r2SCAN predicts that B3 BeTe has a DOS effective mass of electrons m_de of 1.051 mₑ, a lightest principal electron mass of 0.37 mₑ, a m*_e along the heaviest axis of 0.37 mₑ, a splitting between the lowest and next conduction bands at the conduction band minimum of 0.65 eV, a DOS effective mass m_d* for holes of 1.376 mₑ and a hole effective mass in the lightest direction of 0.407 mₑ.

r2SCAN+rVV10 predicts that Ca2H3Br (space group No. 164) has a DOS effective mass of electrons m_de of 2.74 mₑ, a lightest principal electron mass of 0.58 mₑ, a m*_e along the heaviest axis of 0.76 mₑ, a splitting between the lowest and next conduction bands at the conduction band minimum of 1.20 eV, a DOS effective mass m_d* for holes of 0.39 mₑ and a hole effective mass in the lightest direction of 0.20 mₑ.

r2SCAN predicts that Sb2(AsO4)(PO4) (space group No. 2) has a DOS effective mass of electrons m_de of 2.69 mₑ, a lightest principal electron mass of 1.42 mₑ, a m*_e along the heaviest axis of 2.71 mₑ, a splitting between the lowest and next conduction bands at the conduction band minimum of 0.15 eV, a DOS effective mass m_d* for holes of 2.09 mₑ and a hole effective mass in the lightest direction of 0.65 mₑ.

r2SCAN gives CuAuI2 (space group Pccm) a DOS effective mass of electrons m_de of 0.23 mₑ, a lightest principal electron mass of 0.23 mₑ, a m*_e along the heaviest axis of 0.26 mₑ, a splitting between the lowest and next conduction bands at the conduction band minimum of 0.54 eV, a DOS effective mass m_d* for holes of 1.36 mₑ and a hole effective mass in the lightest direction of 0.74 mₑ.

r2SCAN+rVV10 gives Li2BaSnS4 (space group No. 121) a DOS effective mass of electrons m_de of 0.60 mₑ, a lightest principal electron mass of 0.57 mₑ, a m*_e along the heaviest axis of 0.66 mₑ, a splitting between the lowest and next conduction bands at the conduction band minimum of 1.69 eV, a DOS effective mass m_d* for holes of 1.04 mₑ and a hole effective mass in the lightest direction of 0.87 mₑ.

r2SCAN+rVV10 predicts that Li7AuN2 (space group No. 65) has a DOS effective mass of electrons m_de of 0.31 mₑ, a lightest principal electron mass of 0.05 mₑ, a m*_e along the heaviest axis of 3.32 mₑ, a splitting between the lowest and next conduction bands at the conduction band minimum of 2.31 eV, a DOS effective mass m_d* for holes of 0.38 mₑ and a hole effective mass in the lightest direction of 0.12 mₑ.

r2SCAN+rVV10 predicts that SnS2 (space group No. 122) has a DOS effective mass of electrons m_de of 0.33 mₑ, a lightest principal electron mass of 0.33 mₑ, a m*_e along the heaviest axis of 0.37 mₑ, a splitting between the lowest and next conduction bands at the conduction band minimum of 1.11 eV, a DOS effective mass m_d* for holes of 1.59 mₑ and a hole effective mass in the lightest direction of 1.10 mₑ.

r2SCAN+rVV10 predicts that Rb2AuScI6 (space group No. 225) has a DOS effective mass of electrons m_de of 0.85 mₑ, a lightest principal electron mass of 0.41 mₑ, a m*_e along the heaviest axis of 0.41 mₑ, a splitting between the lowest and next conduction bands at the conduction band minimum of 0.74 eV, a DOS effective mass m_d* for holes of 4.72 mₑ and a hole effective mass in the lightest direction of 0.60 mₑ.